- V_O–2F complex near the a-HfO2/monolayer WS2 interface, 1.1 Å into the a-HfO2 from interface 1: r2SCAN+rVV10 (remark: one site in one model; the defect moves or rebonds away from this site; a lower structure may be missing; not checked against measurements) binding energy (positive if bound) relative to 2 separate atoms of interstitial F 5.1 Å into the amorphous HfO2 (Fermi level at the VBM of monolayer WS2) 2.90 eV, binding energy (positive if bound) relative to 2 separate atoms of interstitial F 5.1 Å into the amorphous HfO2 (Fermi level at mid-gap of monolayer WS2) 2.90 eV, binding energy (positive if bound) relative to 2 separate atoms of interstitial F 5.1 Å into the amorphous HfO2 (Fermi level at the CBM of monolayer WS2) 2.90 eV